We ran LAK on r2SCAN geometries on an O atom (bonded to 3 In and 1 Ga at 1.83 to 2.61 Å) in low-density amorphous InGaZnO4 (5.24 g/cm³) (defect-free, melt-quenched sample 8) (remark: such values missed their lab check; a learned potential made the glass) and found that its quadrupole coupling C_Q of ¹⁷O is -2.49 MHz.

When H loss from adsorbed CH3CHCH2 to give CH2CHCH2* and H* on the Co/Si termination of CoSi(100) in the presence of preadsorbed Si (15.4 atoms nm⁻²) (cell cross-section 1.17 nm^2) is calculated with harmonic transition-state theory on optB88-vdW//rev-vdW-DF2 (remark: the same calculation in rev-vdW-DF2 missed its lab check on clean surfaces' barriers; the barrier may be too high, as the path starts above the reactants' lowest state; the surface itself rearranges; the layer rearranges into a higher form than its reference, and a lower one may exist), the log10 of the reaction probability per collision from the gas (300 °C) is -3.7.

When the reaction GeH2(g) + Cl* → GeH2Cl* (insertion in a surface bond) at a surface Si atom that is rebonded to a step on Cl-covered Si(001)-2×1 with rebonded SB steps (4.73 nm² cell) is calculated with transition-state theory on HSE06-D3(BJ)//r2SCAN+rVV10 (remark: not checked against measurements), the log10 of the rate constant of crossing the barrier in s⁻¹ (from the adsorbed state, 800 °C) is 7.4 and the log10 of the rate constant of crossing the barrier in s⁻¹ (from the adsorbed state, 1000 °C) is 8.4.

When gaseous GeCp(OH) (name: (cyclopentadienyl)(hydroxo)germanium) is calculated with ωB97M-V//ωB97X-D3(BJ) (remark: not checked against measurements), the vertical ionization energy is 8.76 eV, the adiabatic ionization energy (the cation is rearranged) is 8.19 eV, the adiabatic electron affinity (the anion is rearranged) is 0.27 eV and the anion vertical detachment energy (the anion is rearranged) is 0.86 eV.

When WF6 adsorbed on a full inhibitor layer of (dimethylamino)trimethylsilane (bound by SiMe3(NMe2) + H* → SiC3H9* + C2H7N; 2.8 per nm²), less one molecule per cell, on amorphous SiO2 surface bearing 4.1 OH groups per nm² (simulation cell cross-section 1.45 nm²) is calculated with transition-state theory on HSE06-D3(BJ)//r2SCAN+rVV10 (remark: not checked against measurements; one patch of a glass that a learned potential made; the slab has a lower form; with estimated vibrations), the log10 of the rate constant of molecular desorption in s⁻¹ (250 °C) is 12.4 and the log10 of the rate constant of molecular desorption in s⁻¹ (400 °C) is 13.1.

We ran harmonic transition-state theory on rev-vdW-DF2 on the reaction CHCHCHCHCH* → CHCHCH* + C2H2* on Al/Rh-terminated RhAl(110) (remark: this method missed its lab check on barriers) and found that its log10 of the forward rate constant in s⁻¹ (200 °C) is 3.6, its log10 of the forward rate constant in s⁻¹ (300 °C) is 5.4, its log10 of the forward rate constant in s⁻¹ (400 °C) is 6.6 and its log10 of the backward rate constant in s⁻¹ (300 °C, per site at unit coverages) is 5.0.

We ran r2SCAN+rVV10 on tricarbonyl(cycloheptatriene)molybdenum adsorbed on a full inhibitor layer of aniline (bound by aniline → C6H6N* + ½ H2; 2.0 per nm²) on clean W(110) (simulation cell cross-section 1.48 nm²) and found that its shortest distance from the molecule's H to the surface's W is 1.99 Å, its shortest distance from the molecule's C to the surface's W is 2.25 Å, its height of the precursor's Mo above the undisturbed layer's top heavy atom is 2.2 Å and its net Bader charge of the adsorbed molecule is -1.19 e.

We ran HSE06 on r2SCAN geometries on an O atom (bonded to 4 In at 2.15 to 2.29 Å) in a-In-Ga-O (cation ratio In:Ga = 3:1) (defect-free, melt-quenched sample 3) (remark: such values missed their lab check; a learned potential made the glass) and found that its quadrupole coupling C_Q of ¹⁷O is 5.04 MHz.

When the reaction Rh(acac)(CO)2(g) + 3/4 chd(g) → Rh(s) + 5/4 C6H6(g) + 4 CO(g) + 11/4 H2(g) (acac: acetylacetonate, chd: 1,3-cyclohexadiene) is calculated with optB88-vdW//rev-vdW-DF2 (remark: this method missed its lab check, putting depositions too far uphill), the electronic reaction energy is 4.15 eV, the reaction free energy with each gas at 1 bar (200 °C) is -0.69 eV, the reaction free energy with each gas at 1 bar (300 °C) is -1.53 eV and the reaction free energy with each gas at 1 bar (400 °C) is -2.37 eV.

We ran r2SCAN+rVV10 on octafluorocyclobutane adsorbed on TiN(111), with a full layer of O in the places of the next N (molecularly adsorbed at 1.08 per nm²) (remark: an idealized termination) and found that its shortest nonbonded distance from adsorbate F to surface Ti is 3.37 Å.

We ran DFT (r2SCAN) on an O vacancy (charge +1; the missing O was bonded to 2 Ga and 1 Zn; nearest metals Ga at 1.8 Å, Ga at 1.9 Å, Zn at 2.2 Å, Zn at 3.6 Å and Zn at 3.7 Å) in non-crystalline In–Ga–Zn oxide with [In]:[Ga]:[Zn] = 1:4:1 (remark: not checked against measurements; a learned potential made the glass; this form is never the stable one in HSE06) and found that its standard deviation of the whole ESR pattern from In, Ga and H hyperfine splittings is 59.1 mT, its standard deviation of the whole ESR pattern from In, Ga and H hyperfine splittings (without the nucleus that adds most) is 24.5 mT and its participation ratio of the spin (as a share of a cell of about 170 atoms) is 0.047.

When the gas-phase dissociation InMe(OH2) → InMe + H2O is calculated with B2GP-PLYP-D3(BJ)//ωB97X-D3(BJ) (remark: not checked against measurements), the bond dissociation energy at 0 K is 0.23 eV.

When AbA/BaB/AbA-stacked 3-layer MoSe2 (site letters run upward through the stack, cations lowercase and anions uppercase) is calculated with optB86b-vdW (remark: not checked against measurements), the valence band maximum relative to the vacuum above is -5.246 eV and the conduction band minimum relative to the vacuum above is -4.221 eV.

We ran r2SCAN on r2SCAN+rVV10 geometries on a surface O atom (bonded to 3 Ti; 2.5 Å below the surface's top heavy atom; one of 6 alike) of bare TiO2 rutile (110) surface and found that its Bader charge of O (ground state) is -1.18 e and its Bader charge of O (with the core hole, counting its charge) is -0.77 e.

When a single ruthenium adatom on ruthenium (0001) with palladium on a quarter of the top-layer lattice sites is calculated with DFT (PBEsol) (remark: not checked against measurements; the added element's arrangement is assumed), the hopping diffusion barrier in the easiest direction is 1.507 eV.

When an O atom (bonded to 1 In and 3 Ga; 3.61 Å from the defect) at interstitial H (charge -1; as a hydroxyl; nearest metals In at 2.4 Å, In at 2.5 Å, Ga at 2.8 Å, In at 2.9 Å and In at 3.0 Å) in amorphous In-Ga oxide (In:Ga = 1:1) is calculated with DFT (r2SCAN) (remark: such values missed their lab check; a learned potential made the glass; it may ionize in a larger cell; metals trap two of the electrons, and in HSE06 such forms are almost never as stable as charge +1; includes a lasting rearrangement of the glass), the quadrupole coupling C_Q of ¹⁷O is -2.82 MHz and the field-gradient asymmetry η is 0.83.

When the ligand transfer F* + Si(CH3)4 → CH3* + SiF(CH3)3, which hands CH3 to a top Zr atom (originally bonded to 6 F) on β-ZrF4 (-111) surface (1.80 nm^2 surface supercell) is calculated with RPBE//r2SCAN+rVV10 (remark: r2SCAN+rVV10 missed its lab check on barriers), the activation barrier (from the adsorbed state) is 2.09 eV, the transition-state energy (relative to the separated reactants) is 2.46 eV, the reverse barrier (from the adsorbed products) is 1.41 eV and the overall barrier (largest rise from any state to a later one, desorption included) is 2.46 eV.

We ran HSE06 on r2SCAN+rVV10 geometries on polar orthorhombic (Pca21) ZrO2 with Te on 3.12% of the cation sites (stress-free, one quasi-random Zr31TeO64 cell, uniform polarization reversal with the polar and spacer layers swapping roles) (remark: not checked against measurements; the band's highest image may be no saddle; may be too low, as this method's own top may lie elsewhere; another path to the same state is lower) and found that its switching barrier is 50.1 meV per formula unit.

When the reaction SiCl2(g) + H* → SiHCl2* (insertion in a surface bond) at a surface Si atom on H-covered Si0.75Ge0.25(001)-2×1, strained to the lattice of Si (−1.0%) (2.36 nm² cell) is calculated with RPBE//r2SCAN+rVV10 (remark: not checked against measurements; one random arrangement of the alloy), the activation barrier (from the adsorbed state) is 0.44 eV, the transition-state energy (relative to the separated reactants) is 0.73 eV, the reverse barrier is 1.90 eV and the overall barrier (largest rise from any state to a later one) is 0.73 eV.

We ran scalar-relativistic MP2 on an isolated neutral Ag–Pb atom pair (CM-frame energies, classical scattering off the repulsive wall of the lowest electronic state found) (remark: not checked against measurements) and found that its momentum-transfer cross section (at 100 eV) is 5.80 Å² and its momentum-transfer cross section (at 300 eV) is 3.85 Å².

We ran r2SCAN+rVV10 on pseudomorphic Al on Au(111) (3 monolayers) and found that its work function is 4.06 eV, its shortest distance from the first layer to substrate Au is 2.64 Å, its Bader charge per atom of the first layer is 0.93 e and its magnitude of the top layer's Hirshfeld spin moment per atom is 0.00 μB.

We ran ωB97M-V/C-PCM//B3LYP-D4 with no outer waters and a literature proton hydration energy on the protolytic equilibrium [SbF(OH)2(H2O)] ⇌ [SbF(OH)3]⁻ + H⁺ in aqueous medium (remark: the same calculation in ωB97M-V/SMD missed its lab check) and found that its pKa at 25 °C is 7.1.

When an isolated neutral Sn–La atom pair (lowest state found, E(AB) − E(A) − E(B)) is calculated with scalar-relativistic PBE0 (remark: not checked against measurements), the interaction energy (0.8 Å apart) is 758.3 eV, the interaction energy (0.9 Å apart) is 480.0 eV, the interaction energy (1 Å apart) is 307.7 eV, the interaction energy (1.1 Å apart) is 202.7 eV, the interaction energy (1.2 Å apart) is 137.3 eV and the interaction energy (1.3 Å apart) is 94.90 eV.

We ran DFT (r2SCAN) on a defect pair of a missing As atom and the H interstitial (v_As–H_i) in zinc-blende AlAs (charge -2, Cs symmetry, local vibrational mode: the 3rd highest of 4, a bend or wag of H across its bonds to Al and Al) (remark: less sure, as it changed much in a smaller cell) and found that its harmonic wavenumber is 450 cm-1.

We ran B3LYP-D4/C-PCM with no outer waters on the aqueous species Fe(C6H6O7)(H2O)4⁺ (octahedral, sextet, ligand bound by 1 alcohol O and 1 carboxyl O, protonated at carboxyl O ×2; ligand, in any protonation state: citrate) and found that its O-H bond length of the most positive H is 0.972 Å, its zero-point energy is 605.0 kJ/mol and its coordination number of Fe is 6.

When MoH2(cyclo[CCHCHCHCH])Cp adsorbed on Mo/N-terminated β-Mo2N(001) is calculated with optB88-vdW//rev-vdW-DF2 (remark: the same calculation in rev-vdW-DF2 missed its lab check), the formation energy (against Mo(s), CH4(g) and H2(g)) is 8.14 eV.

We ran ωB97M-V//ωB97X-D3(BJ) on Cl loss from SnF2Cl2⁺ to give SnF2Cl⁺ in the gas phase (remark: not checked against measurements) and found that its dissociation energy at 0 K is 1.12 eV.

When the transition state of nitrogen in-diffusion at the (111) surface of aluminum (2.0 × 10¹⁴ N atoms/cm², between the preferred adsorption site and the preferred site up to 2.15 Å below the surface) is calculated with rev-vdW-DF2, the height of N above the clean surface's top atoms is -0.91 Å, the distance from N to the nearest Al is 1.90 Å and the Bader charge of N is -2.50 e.

When the reaction PhSH → SPh* + H* (by S-H scission, opening one of the surface's Si-N bonds; PhSH = benzenethiol) on non-crystalline Si3N4 with 4.3 surface NH2 and 4.3 surface NH per square nanometer (lateral cell area 1.16 nm², under 10 Pa of gas) is calculated with transition-state theory on ωB97M-V//r2SCAN+rVV10 (remark: r2SCAN+rVV10 missed its lab check on sticking probabilities; a lower path may exist; its edge-sharing tetrahedra may be unusually reactive; one patch of a glass that a learned potential made; the slab has a lower form; with estimated vibrations), the log10 of the rate constant of the reaction from the adsorbed state in s⁻¹ (250 °C) is 3.9.

We ran harmonic transition-state theory on RPBE//rev-vdW-DF2 on the dissociation step *Mo(CH2CHCH2)(CO) → *Mo(CO) + *CH2CHCH2 on the (321) facet of Mo and found that its log10 of the forward rate constant in s⁻¹ (200 °C) is 4.7, its log10 of the forward rate constant in s⁻¹ (300 °C) is 6.0, its log10 of the forward rate constant in s⁻¹ (400 °C) is 7.0 and its log10 of the backward rate constant in s⁻¹ (300 °C, per site at unit coverages) is 7.3.

We ran r2SCAN ΔSCF on r2SCAN+rVV10 geometries on a surface In atom (bonded to 3 P, and to O of the adsorbate; 0.5 Å below the adsorbate-free surface's top heavy atom) beside intact adsorbed acetic acid on bare InP(110) (coverage 0.68 per nm²) (remark: its lab check passed, but had no case like this) and found that its core-level In 3d5/2 binding-energy shift (relative to the substrate's own line) is 0.10 eV, its initial-state part of the In 3d5/2 shift (relative to the substrate's own line) is -0.18 eV and its final-state (screening) part of the In 3d5/2 shift (relative to the substrate's own line) is 0.28 eV.

When As on Si's site next to a vacancy of C in 4H-SiC (space group P63mc) (4H polytype, charge 0, spin 1/2, on the hexagonal site of Si and the quasi-cubic site of C, about Cs symmetry, nucleus: Si with 3 C at 1.88 Å, with the most spin) is calculated with PBEsol on HSE06 geometries, the net spin on the atom (in its Voronoi cell) is 0.346 electrons.